ordered Fe2Sb0.5As0.5 (P4mm, no. 99), -2.4% biaxial strain in the (110) plane by PBEsol -> lattice constant a 3.745 Å, lattice constant c 5.718 Å, density 8.713 g/cm³, mean distance to the nearest neighbour 2.420 Å, shortest distance from Fe to its first shell of neighbours 2.391 Å, longest distance from Fe to its first shell of neighbours 2.719 Å
Eu3Sm2Sn3 (P6_3/mcm, no. 193) by PBE+U -> lattice constant a 9.420 Å, lattice constant c 7.073 Å